r²SCAN predicts that a Zn atom (bonded to 4 O; 3.38 Å from the defect) at an O vacancy holding one H (charge -1; as H on metal; the missing O was bonded to 1 In and 2 Ga; nearest metals Ga at 1.6 Å, In at 2.3 Å, Ga at 2.6 Å, Zn at 3.5 Å and Ga at 3.5 Å) in amorphous InGaZnO4 of low density (5.53 g/cm³) (remark: such values missed their lab check; a learned potential made the glass; metals trap two of the electrons, and in HSE06 such forms are almost never as stable as charge +1; includes a lasting rearrangement of the glass) has a quadrupole coupling C_Q of ⁶⁷Zn of -15.9 MHz and a field-gradient asymmetry η of 0.50.
r²SCAN predicts that a Zn atom (bonded to 4 O at 1.90 to 2.06 Å) (the higher in coupling of 2 such) in amorphous Ga-Zn oxide (Ga:Zn = 1:5) (defect-free, quenched sample 1) (remark: such values missed their lab check; a learned potential made the glass) has a quadrupole coupling C_Q of ⁶⁷Zn of 27.5 MHz and a field-gradient asymmetry η of 0.42.
r²SCAN gives a Zn atom (bonded to 5 O; to 4 O without the defect; 2.60 Å from the defect) at interstitial H (charge +1; as a hydroxyl; nearest metals Zn at 2.5 Å, Zn at 2.6 Å, In at 2.8 Å, Zn at 2.8 Å and Zn at 2.9 Å) in amorphous 1:1:2 indium-gallium-zinc oxide (remark: such values missed their lab check; a learned potential made the glass) a quadrupole coupling C_Q of ⁶⁷Zn of 15.1 MHz and a field-gradient asymmetry η of 0.35.
HSE06 on r²SCAN geometries gives a Zn atom (neighbours O at 1.87, 2.03 and 2.24 Å; H at 1.60 Å; nearest metal Ga at 2.69 Å; 1.6 Å from the defect) at interstitial H (charge -1; as H on metal; nearest metals Zn at 1.6 Å, Zn at 1.7 Å, Zn at 2.9 Å, Ga at 3.2 Å and In at 3.5 Å) in amorphous In-Ga-Zn oxide (In:Ga:Zn = 1:1:4) (remark: such values missed their lab check; a learned potential made the glass; usually not the lowest form at this charge; includes a lasting rearrangement of the glass) a quadrupole coupling C_Q of ⁶⁷Zn of 31.9 MHz and a field-gradient asymmetry η of 0.86.
r²SCAN predicts that a Zn atom (bonded to 4 O; 3.94 Å from the defect) (the higher in coupling of 2 such) at an O vacancy holding two H (charge +2; as one H on metal and a hydroxyl; the missing O was bonded to 2 In and 2 Zn; nearest metals Zn at 2.0 Å, In at 2.1 Å, In at 2.6 Å, Zn at 3.0 Å and Zn at 3.0 Å) in amorphous oxide of In and Zn in the atomic ratio 1:2 (remark: such values missed their lab check; a learned potential made the glass) has a quadrupole coupling C_Q of ⁶⁷Zn of 34.7 MHz and a field-gradient asymmetry η of 0.35.
HSE06 on r²SCAN geometries gives a Zn atom (bonded to 5 O at 1.95 to 2.26 Å) in amorphous 1:3:2 indium-gallium-zinc oxide (defect-free, melt-quenched sample 3) (remark: such values missed their lab check; a learned potential made the glass) a quadrupole coupling C_Q of ⁶⁷Zn of 19.2 MHz.
HSE06 on r²SCAN geometries gives a Zn atom (bonded to 4 O; 3.39 Å from the defect) at an O vacancy holding one H (charge -1; as H on metal; the missing O was bonded to 1 In, 1 Ga and 1 Zn; nearest metals Zn at 1.8 Å, In at 1.8 Å, In at 2.8 Å, In at 2.9 Å and Ga at 3.1 Å) in amorphous 4:2:3 indium-gallium-zinc oxide (remark: such values missed their lab check; a learned potential made the glass; metals trap two of the electrons, and in HSE06 such forms are almost never as stable as charge +1) a quadrupole coupling C_Q of ⁶⁷Zn of 18.4 MHz.
HSE06 on r²SCAN geometries gives a Zn atom (bonded to 4 O; 2.47 Å from the defect) at interstitial H (charge -1; as a hydroxyl; nearest metals In at 2.4 Å, Zn at 2.5 Å, Zn at 2.6 Å, Zn at 2.8 Å and Zn at 2.9 Å) in amorphous oxide of In and Zn in the atomic ratio 1:3 (remark: such values missed their lab check; a learned potential made the glass; it may ionize in a larger cell; metals trap two of the electrons, and in HSE06 such forms are almost never as stable as charge +1; includes a lasting rearrangement of the glass) a quadrupole coupling C_Q of ⁶⁷Zn of -22.2 MHz.
LAK on r²SCAN geometries gives a Zn atom (bonded to 4 O; 3.33 Å from the defect) at interstitial H (charge -1; as H on metal; nearest metals Zn at 1.7 Å, Zn at 1.8 Å, In at 2.2 Å, Zn at 3.3 Å and Zn at 3.3 Å) in amorphous In-Zn oxide (In:Zn = 1:1) (remark: such values missed their lab check; a learned potential made the glass; usually not the lowest form at this charge; includes a lasting rearrangement of the glass) a quadrupole coupling C_Q of ⁶⁷Zn of -24.3 MHz.
HSE06 on r²SCAN geometries gives a Zn atom (bonded to 5 O; 3.98 Å from the defect) at an O vacancy holding one H (charge +1; as H on metal; the missing O was bonded to 1 In and 4 Zn; nearest metals Zn at 1.8 Å, Zn at 2.2 Å, In at 2.2 Å, Zn at 2.6 Å and Zn at 2.7 Å) in amorphous oxide of In and Zn in the atomic ratio 1:5 (remark: such values missed their lab check; a learned potential made the glass) a quadrupole coupling C_Q of ⁶⁷Zn of 11.6 MHz.
r²SCAN predicts that a Zn atom (bonded to 4 O at 1.92 to 2.13 Å) (the higher in coupling of 2 such) in amorphous In-Ga-Zn oxide (In:Ga:Zn = 2:1:3) (defect-free, quenched sample 2) (remark: such values missed their lab check; a learned potential made the glass) has a quadrupole coupling C_Q of ⁶⁷Zn of 22.0 MHz and a field-gradient asymmetry η of 0.75.
HSE06 on r²SCAN geometries predicts that a Zn atom (bonded to 3 O; 2.50 Å from the defect) at interstitial H (charge -1; as a hydroxyl; nearest metals Zn at 2.5 Å, Zn at 2.5 Å, Zn at 2.6 Å, Zn at 2.8 Å and Zn at 3.0 Å) in amorphous 1:3:6 indium-gallium-zinc oxide (remark: such values missed their lab check; a learned potential made the glass; it may ionize in a larger cell; metals trap two of the electrons, and in HSE06 such forms are almost never as stable as charge +1) has a quadrupole coupling C_Q of ⁶⁷Zn of 19.3 MHz.